Calculated properties

We ran r²SCAN on a (0 1 0)-oriented Rb2H2Te surface (No. 15) (8.9 Å thick layer) and found that its electron affinity is 1.0 eV. We ran PBEsol+D3 on a (1 1 0)-oriented Cs2GeBr6 surface (No. 225) (7.5 Å thick layer) and found that its electron affinity is 4.8 eV. When a (11-20)-oriented BaTiF6 surface (No. 166) (7.4 Å thick layer) is calculated with HSE, the electron affinity is 3.7 eV. When a freestanding sheet of HfZrVS6 (No. 149) (1-layer) is calculated with HSE06+D3(BJ) (remark: doubtful), the electron affinity is 6.0 eV.